DFT results

- CaF2 (Fm-3m), O on F's site next to Y on Ca's site, charge +1, Cs symmetry: HSE06 at r2SCAN's lattice bond length O-Y (at the defect) 2.293 Å